[HSE06 ΔSCF on r2SCAN geometries] Si, substitutional Te impurity, charge 0, atom: Te with 4 Si at 2.64 to 2.68 Å, part of the defect (remark: such values missed their lab check, which had only other elements; one k-point can split like atoms by about 0.3 eV; less sure, as charge may have moved towards the hole): Te 3d binding energy minus that of tellurium substituting for silicon in charge state +2 = -1.28 eV
[a collision-limit estimate on CCSD(T)//PBE0-D3(BJ)] gas-phase reaction ZnMe(CH2Ph) → ZnMe + CH2Ph (remark: not checked against measurements): log10(k∞,max/s⁻¹) at 200 °C = -11.9, log10(k∞,max/s⁻¹) at 300 °C = -6.7, log10(k∞,max/s⁻¹) at 400 °C = -3.0
[LAK on r2SCAN geometries] InGaZnO4 in the amorphous phase, Zn atom (bonded to 4 O; 2.99 Å from the defect) at an O vacancy (charge +2; the missing O was bonded to 1 In, 1 Ga and 1 Zn; nearest metals In at 1.7 Å, Zn at 2.1 Å, Zn at 3.0 Å, Ga at 3.1 Å and Ga at 3.4 Å) (remark: such values missed their lab check; a learned potential made the glass; includes a lasting rearrangement of the glass): QCC C_Q for Zn-67 = 22.6 MHz
[r2SCAN+rVV10] SiHMe3 adsorbed on hydroxylated monoclinic HfO2(-111), with 2.3 terminal OH, 2.3 bridging OH and 2.3 H2O per nm², coverage 0.76 per nm², intact: Bader net charge on the adsorbed molecule or its fragments = 0.04 e, adsorption-induced vacuum level shift = -0.37 eV
[r2SCAN+rVV10//rev-vdW-DF2] dissociation of adsorbed CHCHC into CCHC* and H* on Al-terminated Al3Ti(110) (remark: the same calculation in rev-vdW-DF2 missed its lab check): intrinsic activation energy of the surface step, from the adsorbed reactant = 1.17 eV
[r2SCAN ΔSCF] monoclinic HfO2(010) between W(110) electrodes, O atom (bonded to 2 Hf at 2.08 to 2.18 Å and 2 W at 2.18 to 2.22 Å; 1.7 Å into the monoclinic HfO2(010) from the electrode's outer plane) in a stack (remark: atoms' shifts narrowly missed their lab check; one small model of the interface; the oxide's binding energies are probably too high): Fermi-level-referenced O 1s binding energy (calibrated with one measured line) = 531.27 eV
[r2SCAN + Boltzmann transport with a constant mean free path] YNiAl4 (Cmcm), r2SCAN structure, axes a < c < b (remark: not checked against measurements): transverse ordinary magnetoresistance Δρ/ρ_0 (three-axis mean, B × mean free path = 100 T·nm) = 2.0 %, transverse ordinary magnetoresistance Δρ/ρ_0 (three-axis mean, B × mean free path = 1000 T·nm) = 48 %, longitudinal orbital MR ratio [ρ(B) − ρ(0)]/ρ(0) at Bℓ = 100 T nm, three-axis mean = 1.2 %, longitudinal orbital MR ratio [ρ(B) − ρ(0)]/ρ(0) at Bℓ = 1000 T nm, three-axis mean = 20 %
[rev-vdW-DF2] dissociation of adsorbed CHOH into COH* and H* on Si-terminated NiSi2(111): breaking C-H bond distance at the TS = 1.76 Å, magnitude of the imaginary frequency at the transition state in the rigid-slab approximation = 858 cm-1, Bader charge on the adsorbate in the transition state (net) = -1.17 e, zero-point vibrational energy correction to the forward reaction barrier = -0.17 eV
[RPBE//rev-vdW-DF2] *Mo(NH2)Cl2 → *Mo(HCl)(NH)Cl on β-Mo2N(001) (Mo/N termination) (remark: only an estimate, as no saddle converged): intrinsic activation energy of the surface step, from the adsorbed reactant = 2.19 eV
[r2SCAN meta-GGA] sinoite (Si2N2O), Ru_i migration, path: the lowest for long-range travel along one line, charge +1 (remark: a rival form or path lies close; the supercell may bias an open shell's anisotropy; not checked against measurements): slope of migration energy vs. tensile biaxial strain in the (001) plane = -107 meV/%, slope of the hopping barrier versus tensile strain for uniaxial loading along [100] = -2 meV/%
[ωB97M-V//ωB97X-D3(BJ)] gas-phase dissociative electron attachment e⁻ + InH2(OSiMe3) → InH(OSiMe3) + H⁻ (remark: not checked against measurements): 0 K thermochemical limit for the reaction = 2.20 eV
[r2SCAN+rVV10] polar orthorhombic (Pca21) ZrO2, clamped to the polar phase's (001) plane at -3% biaxial strain, in its own lowest orientation (remark: not checked against measurements): total energy relative to the ferroelectric orthorhombic (Pca2_1) film = -64.9 meV per formula unit
[LC-ωPBE-D3(BJ)/SMD//B3LYP-D4] aqueous cleavage of the Si-O bond of Si(OH)-O at a corner of the prism Si6O9, on the edge between its two triangles, whose other corners bear H (a cluster model of SiO2) by H3PO4, 3 further explicit waters, etchant at 1 mol/L, associative path (remark: this method missed its lab check): activation free energy at 25 °C (largest rise from the reactants or any earlier minimum) = 82.3 kJ mol⁻¹, decadic logarithm of the Eyring–Polanyi rate per bond in s⁻¹ at 25 °C with etchant at 1 mol dm⁻³ = -1.6
[LAK on r2SCAN geometries] non-crystalline In–Ga–Zn oxide with [In]:[Ga]:[Zn] = 2:2:1, O atom (bonded to 2 In and 1 Ga at 1.83 to 2.11 Å), defect-free, quenched sample 8 (remark: such values missed their lab check; a learned potential made the glass): C_Q(¹⁷O) = 5.68 MHz
[r2SCAN with HSE06 band edges] YAG (Y3Al5O12) (Ia-3d, no. 230), Zn replacing Y, with the pure elements as reservoirs (remark: not checked against measurements): defect formation energy E^f for a mid-gap Fermi level = 7.14 eV, favoured charge state with the Fermi energy at the middle of the band gap = -1 e
[transition-state theory on r2SCAN+rVV10] bare W(110), reaction Mo(MeCp)(CO)2(NO) → Mo(MeCp)(CO)(NO)* + CO* (Mo(MeCp)(CO)2(NO) = dicarbonyl(methylcyclopentadienyl)(nitrosyl)molybdenum), 1.13 nm² cell, gas at 10 Pa (remark: this method missed its lab check on sticking probabilities; the adsorbed molecule has a nearly broken bond; with estimated vibrations): log₁₀ of the Arrhenius prefactor for the surface reaction starting from the adsorbed state, in s⁻¹, at 250 °C = 12.7, log10 k_fwd (k_fwd in s⁻¹, adsorbed reactant) at 250 °C = 7.8